Computed values

crystal; symmetry; theory; remark; total magnetic moment per atom [Bohr magnetons per atom]
rhombohedral Cu4SnP10 (copper tin phosphide); R3m, no. 160; r²SCAN; -; 0.00
hexagonal Zr3TlC2 (zirconium thallium carbide); P63/mmc, no. 194; r²SCAN; -; 0.00
PbBi8Ge7Se20; P3m1; r2SCAN+rVV10; -; 0.00
monoclinic LaIn3S6 (lanthanum indium sulfide); P21/m, no. 11; r²SCAN; -; 0.00
Bi2CuO4; P4/ncc; r²SCAN; -; 0.00
tetragonal Zr-Co-Zn compound Zr2Co2Zn; P4/mbm, no. 127; r²SCAN; -; 0.00
hexagonal Ca-Ni-Al compound CaNi2Al; P63/mmc, no. 194; r²SCAN; -; 0.00
orthorhombic Li2PdBr4 (lithium tetrabromopalladate(II)); Cmce, no. 64; r2SCAN+rVV10; -; 0.00
hexagonal Sc2MgO (scandium magnesium oxide); P63/mmc, no. 194; r²SCAN; -; 0.00
cubic Ta-Nb-Os compound Ta2NbOs; Fm-3m, no. 225; r²SCAN; -; 0.00
NiAs-type PbNi; -; r²SCAN; -; 0.00
tetragonal Sm2PbO (samarium lead oxide); P4/nmm, no. 129; r²SCAN; 4f moments left out; 0.00
Bi24ZrSb7Te48; Cm; r2SCAN+rVV10; -; 0.00
tetragonal ordered Mg0.2Cd0.8S; I-4, no. 82; r²SCAN; -; 0.00
trigonal CoZnSb2 (cobalt zinc antimonide); P-3m1, no. 164; r²SCAN; -; 0.00
orthorhombic Ti3HSiO; Cmcm, no. 63; r²SCAN; -; 0.00